First-principles data

Pt (001)/Ta₂O₅ (100); r2SCAN+rVV10; spacing: 1.94 Å
ZrRu/diamond (110) stack; r²SCAN; interface energy: 3.53 J/m²
I4/mmm MoSi2(001) on Pbca HfO2(010); r2SCAN+rVV10; shortest distance across: 1.72 Å; interface dipole: 1.11 eV
Nb (110)/SrF₂ (111); r2SCAN+rVV10 with HSE06 band edges; electron barrier: 2.50 eV
cubic PdCu₃ (111)/rhombohedral LiRhO₂ (0001) contact; r2SCAN+rVV10 with HSE06 band edges (remark: this method failed a lab check: a barrier's change between two metals on one substrate); electron barrier: 2.22 eV; hole barrier: 1.17 eV
orthorhombic Fe₃Al₂Si₄ (001)/tetragonal Ba₂PbO₄ (112) contact; r2SCAN+rVV10 with HSE06 band edges (remark: this method failed a lab check: a barrier's change between two metals on one substrate); electron barrier: -0.16 eV; hole barrier: 2.57 eV
a-ZrO₂–Ir₃Al interface; r²SCAN (remark: a learned potential made the glass); work function of the parted electrode: 4.670 eV; unrelaxed work of separation: 2.505 J/m²
monoclinic TiO (20-1)/cubic CsPbBr₃ (100) contact; r2SCAN+rVV10 with HSE06 band edges (remark: this method failed a lab check: a barrier's change between two metals on one substrate); hole barrier: 0.74 eV
Pt (111)/CdF₂ (111); r2SCAN+rVV10 (remark: this method failed a lab check: a work of adhesion's change between two substrates); work of separation: 0.72 J/m²; work of adhesion (at most twice the metal's surface energy): 0.72 J/m²; contact angle: 131 degrees
hexagonal Ti₂AlN (0001)/monoclinic MgV₂O₆ (10-1) contact; r2SCAN+rVV10 with HSE06 band edges (remark: this method failed a lab check: a barrier's change between two metals on one substrate); electron barrier: 0.48 eV; hole barrier: 3.50 eV
hexagonal Co (10-10)/orthorhombic YCuS₂ (100) interface; r2SCAN+rVV10 (remark: this method failed a lab check: work of separation); work of separation: 1.55 J/m²
cubic MgAg (100)/cubic GaSb (110) contact; r2SCAN+rVV10 with HSE06 band edges (remark: this method failed a lab check: a barrier's change between two metals on one substrate); electron barrier: 0.55 eV; hole barrier: 0.06 eV